Calculated properties

Q: What does DEVSIM give for cubic Ga4As3P (space group P-43m, No. 215) (thickness: 1500, lifetime: 10)?
A: The tandem device efficiency η is 33.1 %, the top-cell J_sc is 17.7 mA/cm², the short-circuit current density of the silicon bottom cell is 24.8 mA/cm² and the top-junction V_OC is 1.35 V.